Simulation summary

[r2SCAN on r2SCAN+rVV10 geometries] freestanding (10-10)-oriented α-Ga₂O₃ (corundum structure, R-3c) film 10 cation layers thick, indexed with a = 5.0 Å, b = 5.0 Å, c = 13.4 Å, coverage of 3 H₂O per 67 Å² on each surface (remark: not checked against measurements): excess energy over bulk β (C2/m) and free H₂O at 0 K = 137.3 meV per cation, polymorph energy difference, parent bulk minus β (C2/m) = 28.6 meV per cation
[ωB97X-D3(BJ)] gas-phase ligand exchange B(CH3)3 + Si(CH3)3(N(CH3)2) → B(CH3)2(N(CH3)2) + Si(CH3)4: ΔrS(298 K, 1 bar) = -24.2 J/(mol K), zero-point energy difference (products minus reactants) = 6.8 kJ mol⁻¹
[r2SCAN] V_O–F pair near the SiO₂/GaN heterointerface on the polar faces, interface 1 between GaN (Ga face, (0001)) and amorphous SiO₂, 1.2 Å into the SiO₂ (remark: one site in one model; one charge is only metastable; includes a wider rearrangement of the stack; the same calculation in HSE06 missed its lab check): +1/-1 trap level above the GaN valence band edge = 2.39 eV, 0/-1 trap level above the GaN valence band edge = 2.39 eV
[RPBE//r2SCAN+rVV10] GaN(0001), with three Cl for every four top Ga atoms, ligand transfer Cl* + HCOOH → HCOO* + HCl, which hands HCOO to a top Ga atom (originally bonded to 3 N and 2 Cl), 1.05 nm² cell (remark: not checked against measurements; includes a rearrangement after desorption; other bonds change too; the polar slab has an unscreened field; the product has a lower form): E_des of the gaseous product = -0.91 eV
[r2SCAN ΔSCF] cubic BAs in F-43m, Bi on B's site, charge 0, atom: B with 4 As at 2.04 to 2.08 Å, 3.6 Å from the defect (remark: such values missed their lab check, which had only other elements; one k-point can split like atoms by about 0.3 eV): B 1s core-electron binding energy shift (ΔCEBE) relative to the pristine lattice = 0.14 eV, initial-state component of the boron 1s XPS chemical shift, referenced to the defect-free host = 0.17 eV, final-state term of the B 1s CLS (referenced to the defect-free bulk) = -0.03 eV
[r2SCAN+rVV10] (2×1) Si(100) with one fluorine atom chemisorbed on each atom of the surface dimers, etch step (*Si)2(*SiF)SiF + CF2(g) → (*Si)(*SiF)SiF-CF2-*Si (CF2 inserting into the Si-Si back bond), simulation cell of 1.18 nm²: vibrational zero-point correction to ΔE‡ with respect to the pre-reaction adsorption complex = 0.02 eV, ΔE_ZPE of the transition state vs. separated reactants = 0.06 eV, ZPE correction to the reactant adsorption energy = 0.04 eV, ZPE correction to the reaction energy (separated reactants → product) = 0.10 eV
[r2SCAN+rVV10] antipolar o-Hf₀.₇₅Zr₀.₂₅O₂ (Pbca) with Ge substituted at 6.25% of the cation sites, no applied stress, one SQS realization with cell contents Hf₂₃Zr₇Ge₂O₆₄: crystal volume per cation-sublattice site = 32.72 Å^3
[DD-PBE0] hydrogen interstitial (H_i) in amorphous In-W oxide with In:W = 14:1, 156-atom model no. 1, EF = E_CBM, chemical potential from ½H₂ (remark: a learned potential made the glass; not checked against measurements; includes a lasting rearrangement of the glass): lowest formation energy over all sites for a hydroxyl next to two trapped electrons at charge -1 = 0.10 eV
[r2SCAN] amorphous multicomponent oxide with In, Ga and Zn cations in a mole ratio of 2:3:1, O atom (bonded to 1 In, 2 Ga and 1 Zn; 3.56 Å from the defect) at interstitial H (charge -1; as a hydroxyl; nearest metals Ga at 2.5 Å, In at 2.7 Å, Ga at 2.9 Å, In at 2.9 Å and Ga at 3.1 Å) (remark: such values missed their lab check; a learned potential made the glass; metals trap two of the electrons, and in HSE06 such forms are almost never as stable as charge +1): oxygen-17 quadrupolar coupling C_Q = -3.09 MHz, ηQ = 0.30
[rev-vdW-DF2] reaction Al(CH3CH(CH2)CH3)(Me-amd)* → Al(Me-amd)* + CH3CH(CH2)CH3* on Al/Cu-terminated θ-CuAl2(101), Me-amd: N,N'-dimethylacetamidinate (remark: this method missed its lab check): reaction barrier measured from the adsorbed reactant = 0.66 eV
[RPBE on r2SCAN geometries] slab of Si₀.₅Ge₀.₅(100)-(2×1) with one Cl at each end of every surface dimer, one impact of a neutral 15 eV Ar atom, normal incidence, aimed 0.1 Å from the highest Si atom, on a line passing 0.64 Å from an Cl 1.9 Å above the top and 0.10 Å from an Si at the top, slab at 0 K (remark: not checked against measurements; a longer run might end differently; one trajectory, not a mean): ΔE from the pre-impact slab and free projectile to the relaxed slab and everything that left it, at rest = 3.44 eV
[r2SCAN + one-dimensional multiphonon theory with HSE06 coupling] Ge, aluminum–sulfur complex (Al_Ge–S_Ge), μ_tot(q = +1) = 0 μB, μ_tot(q = 0) = 1 μB (remark: depends on the cell's size; from an extrapolated curve; other routes probably dominate; such values missed their lab check badly, and real capture can be far faster): direct multiphonon electron capture cross-section at 300 K, charge state +1 = 1.1e-16 cm²
[r2SCAN] gallium arsenide GaAs, nitrogen–silicon complex (N_As–Si_As), charge -1, Cs symmetry, atom: the defect's N, with 4 Ga as neighbours: highest single-atom vibrational wavenumber with all other atoms frozen = 453 cm⁻¹, second-highest vibrational wavenumber from the single-atom partial Hessian (all other atoms frozen) = 438 cm⁻¹, Einstein wavenumber along the softest principal axis (all other atoms fixed) = 415 cm⁻¹
[r2SCAN] (Sr, Zr)-codoped w-GaN with Sr on 8.33% and Zr on 8.33% of cation sites, unstressed single-domain crystal, disorder represented by a single Ga₄₀Sr₄Zr₄N₄₈ quasirandom cell (remark: not checked against measurements): piezoelectric coefficient e33 = 0.86 C/m², piezoelectric coefficient e31 = -0.40 C/m², piezoelectric coefficient e15 = -0.31 C/m², e31,f = -0.70 C/m²
[ωB97M-V/SMD//B3LYP-D4] the second transition state in the aqueous oxidation of the Si-Si bond of SiH2F-SiH3 (a cluster model of silicon) by ClO⁻, 3 further explicit waters, etchant at 1 mol/L, multistep oxidation; at this point: Si-O forms, Si-Si breaks and O-Cl breaks: Wiberg bond index of the Si–Si bond to the leaving group = 0.72, IAO charge on the central Si atom = 1.01 e, IAO partial charge of the leaving silicon atom = 0.35 e
[CCSD(T)//ωB97X-D3(BJ)] process e⁻ + WOF₄(AsH₃) → WF₄(AsH₃)⁻ + O (DEA, gas phase, product anion as loosely associated fragments) (remark: not checked against measurements; some of this molecule's thresholds have a large triples correction): 0 K thermochemical threshold energy = 5.28 eV